An In atom (neighbours O at 2.08, 2.21, 2.25, 2.27 and 2.30 Å; nearest metal Ga at 2.76 Å; 2.13 Å from the defect) with the most spin in its sphere at an O vacancy (charge +1; the missing O was bonded to 1 In, 2 Ga and 1 Zn; nearest metals In at 2.1 Å, Ga at 2.4 Å, Zn at 2.6 Å, Ga at 2.8 Å and Zn at 3.2 Å) in amorphous oxide with a metal composition of In:Ga:Zn = 1:4:1 was studied in DFT (r2SCAN) (remark: not checked against measurements; a learned potential made the glass; this method's Ga and In couplings were 30 to 70% too small in two measured radicals; the isotropic part lacks core polarization; this form is never the stable one in HSE06), where its ¹¹⁵In hyperfine tensor average (Axx + Ayy + Azz)/3 equals 3638 MHz, its ¹¹⁵In hyperfine interaction along the principal axis of weakest coupling equals 3551 MHz, its ¹¹⁵In hyperfine coupling tensor principal component (intermediate in magnitude) equals 3555 MHz and its largest-magnitude principal value of the ¹¹⁵In hyperfine tensor equals 3808 MHz.

Within LAK on r²SCAN geometries, an In atom (neighbours O at 2.10, 2.13, 2.15, 2.20 and 2.33 Å; nearest metal Ga at 3.14 Å; 2.56 Å from the defect) at an O vacancy (charge +1; the missing O was bonded to 2 In and 1 Ga; nearest metals Ga at 1.6 Å, In at 2.5 Å, In at 2.6 Å, Zn at 2.9 Å and Ga at 2.9 Å) in amorphous oxide with a metal composition of In:Ga:Zn = 2:3:1 (remark: not checked against measurements; a learned potential made the glass; the isotropic part lacks core polarization; this form is never the stable one in HSE06) is found to have a ¹¹⁵In hyperfine tensor average (Axx + Ayy + Azz)/3 of 499 MHz, a ¹¹⁵In hyperfine interaction along the principal axis of weakest coupling of 467 MHz, a ¹¹⁵In hyperfine coupling tensor principal component (intermediate in magnitude) of 473 MHz and a largest-magnitude principal value of the ¹¹⁵In hyperfine tensor of 558 MHz.

An In atom (neighbours O at 2.00, 2.09, 2.19, 2.22 and 2.25 Å; nearest metal Zn at 3.02 Å; 3.99 Å from the defect) at interstitial H (charge 0; as H on metal; nearest metals Zn at 1.8 Å, Zn at 1.8 Å, Zn at 2.1 Å, Zn at 2.4 Å and Ga at 3.0 Å) in amorphous In-Ga-Zn oxide (In:Ga:Zn = 1:3:6) was studied in LAK on r²SCAN geometries (remark: a learned potential made the glass; the structure isn't a minimum in HSE06; the isotropic part lacks core polarization; this form is never the stable one in HSE06), where its ¹¹⁵In hyperfine tensor average (Axx + Ayy + Azz)/3 equals -43.9 MHz, its ¹¹⁵In hyperfine interaction along the principal axis of weakest coupling equals -42.3 MHz, its ¹¹⁵In hyperfine coupling tensor principal component (intermediate in magnitude) equals -44.1 MHz and its largest-magnitude principal value of the ¹¹⁵In hyperfine tensor equals -45.1 MHz.

An In atom (neighbours O at 2.01, 2.08, 2.09 and 2.11 Å; nearest metal Zn at 3.02 Å; 3.68 Å from the defect) at interstitial H (charge 0; as H on metal; nearest metals Zn at 1.8 Å, Ga at 3.1 Å, Zn at 3.2 Å, In at 3.2 Å and In at 3.3 Å) in low-density non-crystalline InGaZnO4 (mass density 5.24 g/cm³) was studied in LAK on r²SCAN geometries (remark: a learned potential made the glass; the isotropic part lacks core polarization; this form is never the stable one in HSE06), where its ¹¹⁵In hyperfine tensor average (Axx + Ayy + Azz)/3 equals -13.4 MHz, its ¹¹⁵In hyperfine interaction along the principal axis of weakest coupling equals -12.2 MHz, its ¹¹⁵In hyperfine coupling tensor principal component (intermediate in magnitude) equals -13.4 MHz and its largest-magnitude principal value of the ¹¹⁵In hyperfine tensor equals -14.5 MHz.